* cubic Ba2TiRuO6 (Fm-3m): MACE-MPA-0 (machine-learned potential) incompressibility 168 GPa
* tetragonal PbRuO2Se (P4/mmm), at a pressure of 15 GPa: PBE cell length a 3.911 Å, c lattice constant 4.867 Å, theoretical density 9.350 g/cm³, average distance from each atom to its closest neighbor 2.213 Å, mean distance between the lead site and the 4 closest atoms 2.766 Å
* trigonal In2AlP3 (P-3m1): PBEsol cell volume per atom 18.9 Å^3/atom
* orthorhombic FeS2: HSE03 calculated lowest direct bandgap 2.432 eV
* Cs2PdI6 (Fm-3m), on the lattice of Rb2PdI6: WC incompressibility 20 GPa
* Ni2SiO4 (Fd-3m), +2.4% biaxial strain in the (111) plane, other dimensions held: PBEsol total magnetic moment per atom 0.57 μB/atom
* hexagonal K2Be2AsSb (P-6m2): PBE+D3(BJ) heat of formation -0.25 eV per atom
* monoclinic ordered Ge0.25Si0.75O2 (C2), +2.4% biaxial strain in (001), no Poisson relaxation: SCAN average electron effective mass 0.60 m0
* cubic Fe4Co3Pd (Im-3m): PBE total magnetic moment per atom 2.07 μB/atom
* cubic AlN (F-43m): LDA relative permittivity ε_r (electronic contribution, averaged over directions) 4.545, mean long-wavelength refractive index 2.132, refractive index difference n_e − n_o 0.000; vs experimental value: electronic permittivity 4.2 (zinc blende); AlN (wurtzite, P63mc): refractive index 2.15 (300 K, infrared)
* cubic La3HgN (Pm-3m), at a pressure of 1 GPa: PBE (remark: without LO-TO splitting) highest-frequency Γ mode without LO–TO splitting 306 cm⁻¹
* rhombohedral Mg2SnSiO6 (R3), uniaxial [0001] strain of +1.5%: LDA direction-averaged hole mass m_h (harmonic mean) 2.124 m0
* trigonal Zn6S5Se (P3m1): MACE-MPA-0 (machine-learned potential) cell volume per atom 20.8 Å^3/atom
* fluorite PrO2 (Fm-3m), at 8 GPa: HSE03 total magnetic moment per atom 0.33 μB/atom
* infinite-layer CaCoO2 (P4/mmm), uniaxial [100] strain of +1.6%: PBE c lattice constant 3.227 Å, theoretical density 4.591 g/cm³, average distance from each atom to its closest neighbor 2.053 Å, minimum first-shell distance around Ca 2.487 Å, longest Ca–neighbour distance in the first coordination sphere 2.523 Å, average transverse strain -0.562 %
* monoclinic Zr4Al2SbP (Pm), biaxially strained by +1.5% in the (001) plane: PBE average DOS within approximately ±0.2 eV of the Fermi level 0.325 states/eV per atom, strain energy 4.551 meV/atom, avg. in-plane stress (+ = tension) 2.524 GPa
* orthorhombic ZrSi2O6 (C222), uniaxial [100] strain of -1%: PET-OMAD-S (machine-learned potential) strain energy 0.530 meV/atom, uniaxial tensile stress (negative in compression) -0.951 GPa
* rhombohedral Sr2CaGa3Sn3H3 (R3), constrained to the Sr2CaGa3Ge3H3 lattice: PET-OMat-S+D3(BJ) (machine-learned potential) lowest optical phonon frequency at Γ (imaginary shown as negative) 74.64 cm⁻¹
* sulvanite-type Cu3TaSe4: r2SCAN+D3(BJ) direction-averaged hole mass m_h (harmonic mean) 0.623 m0
* Pb2STe (C2/m), +3% uniaxial strain along [001]: PBEsol (remark: doubtful: the gap is so narrow that the bands may be inverted) average electron effective mass 0.12 m0
* rock-salt InN (Fm-3m): PBE arithmetic mean of the Voigt and Reuss shear moduli 94.82 GPa, modulus of elasticity (Hill average) 237.6 GPa, C11 250.9 GPa, C12 115.1 GPa, C44 118.6 GPa, polycrystalline Poisson's ratio ν (Hill average) 0.253
* Sn3GeO8 (C2/m): PBEsol average electron effective mass 0.18 m0
* monoclinic Zn2ZrTiO6 (C2/m), biaxially strained by +1% in the (001) plane: PBE calculated lowest direct bandgap 2.554 eV
* cubic Pd2CrO4 (Fd-3m): PBE+U cell length a 8.803 Å